phosphorus interstitial in the subsurface region of Ir(100), 1.7 P atoms/nm², lowest-energy site 2.15–4.3 Å below the surface / rev-vdW-DF2 (remark: the real surface reconstructs, unlike this one; a host atom moved far off its site) / wavenumber ν̃ of the lowest of three localised phosphorus vibrations in a static lattice 329 cm^-1 / ν_mid(P) (middle of 3 modes, fixed host) 330 cm^-1 / P vib. freq. (fixed host, max. of 3 modes) 497 cm^-1
saddle-point configuration for an inward P hop at the Pd(111) surface, P coverage 1.7 atoms/nm², between the most stable subsurface sites at depths of up to 2.15 Å and 2.15–4.3 Å / rev-vdW-DF2 / P vibrational frequency (lower of two transverse modes, frozen lattice) 554 cm^-1 / frequency ν of the stiffer of the two P vibrations perpendicular to the diffusion path, host held fixed 555 cm^-1
surface-bound P atom on the Si-terminated NbSi2(10-12) slab, P coverage 1.0 atoms/nm², lowest-energy site / rev-vdW-DF2 / wavenumber ν̃ of the lowest of three localised phosphorus vibrations in a static lattice 199 cm^-1 / ν_mid(P) (middle of 3 modes, fixed host) 247 cm^-1 / P vib. freq. (fixed host, max. of 3 modes) 319 cm^-1